When SrGe2Te3 (P-3m1) is calculated with DFT (r2SCAN), the θD from the mean sound velocity is 252.3 K. We ran WC on tetragonal AlTaNb2 (P4/mmm, #123) and found that its θD from the mean sound velocity is 345.2 K.